Computed values

We ran SevenNet-0 (machine-learned potential) on MnPb₃Se₂Te₂ (No. 6) (remark: not the ground state) and found that its B0 is 34 GPa.